Compound  Space group  System  Functional  Remark  Result  lab value
MgLu2HfO6  R-3, No. 148  -  HSEsol  -  theoretical Eg^dir 6.002 eV; hole eff. mass (directional harmonic avg.) 3.140 m₀; arithmetic mean of the Voigt and Reuss shear moduli 75.94 GPa; VRH-averaged elastic modulus E 188.4 GPa; single-crystal elastic constant C11 350.9 GPa; single-crystal elastic constant C12 125.5 GPa  -
gallium(III) oxide  R3m, No. 160  -1.5% biaxial strain in (0001), no Poisson relaxation  HSE06  -  theoretical Eg^dir 4.056 eV  unstrained Ga2O3 (β, C2/m): smallest direct gap = 4.9 eV (ARPES)
Ge3Si2  I4_1/amd, No. 141  -  HSE06  -  theoretical Eg^dir 0.936 eV  -
hexabromodisilane  R-3, No. 148  P = 2 GPa  HSE06+D3  -  theoretical Eg^dir 5.346 eV  -
Be2AuGaSe4  I-42m, No. 121  -  PBEsol+D3(BJ)  -  theoretical Eg^dir 1.215 eV  -
HfZr2TiO8  Imm2, No. 44  -  HSE06  -  theoretical Eg^dir 4.336 eV  -
Al2CO  P-4m2  -1% biaxial strain in the (001) plane  RS-DDH  -  theoretical Eg^dir 2.474 eV  -
HgCN2  P21/c  -3% biaxial strain in the (010) plane  vdW-DF-cx  -  theoretical Eg^dir 1.970 eV  -
GaSCl  P2_1/m, No. 11  -  r2SCAN+D3(BJ)  -  theoretical Eg^dir 3.467 eV  -
Ca4Si2Se7S  Pm, No. 6  (100) plane strained biaxially by -0.8%  TASK  -  theoretical Eg^dir 3.632 eV  -
K2CdSnS4  I-42m  at 4.5 GPa  r2SCAN+D3(BJ)-ATM  -  theoretical Eg^dir 2.862 eV  -
Ga4PSb3  Cm  -2.4% biaxial strain in the (001) plane, other dimensions held  HSE06  doubtful  theoretical Eg^dir 0.232 eV  -
Cs2Hg3Zr2S8  P-1  -  r2SCAN+rVV10  -  theoretical Eg^dir 2.515 eV  -
LiCuGa2Se4  I-42m  +1% uniaxial strain along [100], other dimensions held  HSE06  -  theoretical Eg^dir 1.543 eV; total energy per atom referenced to zero strain 0.537 meV per atom; uniaxial stress (+ tensile, − compressive) 0.755 GPa  -
GaAlPAs  R3m, No. 160  at the lattice parameters of InAlPAs  HSE03  -  theoretical Eg^dir 1.225 eV  -
LaCuSeTe  R-3m, No. 166  -  HSE06  -  theoretical Eg^dir 1.551 eV  -
Ag2InBS4  I-4, No. 82  (001) plane strained biaxially by +1%  HSE06  -  theoretical Eg^dir 2.377 eV  -
InAl2BAs4  Amm2, No. 38  -  PBEsol  doubtful: the gap is so narrow that the bands may be crossed or inverted  theoretical Eg^dir 0.075 eV  -
KHg2InSe4  I222, No. 23  -  WC  -  theoretical Eg^dir 1.414 eV  -
Sc2GaAlN4  P2/m, No. 10  -1% axial strain in the [100] direction  r2SCAN  -  theoretical Eg^dir 1.472 eV  -
In4GaP5  R3m, No. 160  at the lattice parameters of In4GaAs5  r2SCAN  -  theoretical Eg^dir 0.389 eV  unstrained Ga0.2In0.8P (alloy, F-43m): band gap = 1.54 eV (single crystal, 300 K, direct, absorption)
MgPb2Sn3Te6  C2/m, No. 12  -  PBEsol  -  theoretical Eg^dir 0.629 eV  -
La2Mn2O3Te2  I4/mmm, No. 139  at the lattice parameters of La2Mn2O3Se2  HSE06  -  theoretical Eg^dir 2.174 eV; highest spin magnetic moment among all atomic sites 4.158 μ_B  -
GaGeO3  P-31m, No. 162  -  MS2  -  theoretical Eg^dir 2.722 eV  -
HfSnO4  Cmmm, No. 65  -  r2SCAN  -  theoretical Eg^dir 3.054 eV  -
MgAg2SnTe4  I-4  +2.4% uniaxial strain along [100]  HSE06  -  theoretical Eg^dir 1.102 eV; total energy per atom referenced to zero strain 1.429 meV per atom; uniaxial stress (+ tensile, − compressive) 0.581 GPa  -
Na4CsI5  Immm  -  HSE06  -  theoretical Eg^dir 4.364 eV  -
Tl2CdZnF6  P4/mmm, No. 123  P = 2 GPa  MS2  -  theoretical Eg^dir 3.949 eV  -
Cd3ZnS2Te2  P3m1, No. 156  P = 6 GPa  optB88-vdW+U  doubtful: the gap is so narrow that the bands may be crossed or inverted  theoretical Eg^dir 0.081 eV  -
BaSn2O3  Imma, No. 74  -  HSE06  -  theoretical Eg^dir 1.489 eV  -
ScKTe2  P-3m1, No. 164  at the lattice parameters of ScAgTe2  HSE06  -  theoretical Eg^dir 1.808 eV  -
HfTi3Ge2C6  P3m1, No. 156  -  HSE06  -  theoretical Eg^dir 1.637 eV  -